crystal & system & functional & remark & net growth per cycle of aluminum at a deposition temperature of 100 °C [atoms/nm²] & net growth per cycle of zirconium at a deposition temperature of 100 °C [atoms/nm²] \\
\hline
thermal ALD of ZrAl$_{3}$ on the Al-terminated ZrAl$_{3}$(110) surface of the D0₂₃ structure, with ZrI$_{4}$, AlI$_{3}$ and H$_{2}$ as first, second and third reactants & doses: 10 Pa for 2 s then 100 Pa for 10 s then 100 Pa for 10 s, with 5 s purges & a mean-field microkinetic model on rev-vdW-DF2 (worse than guessing on published processes) & this model missed its lab check; saturation is unsure, as dense layers rebuild the surface; no growth of ZrAl3, with solid ZrI3 favoured; that may be false, as this functional puts deposition too far uphill & -0.011 & 0.00 \\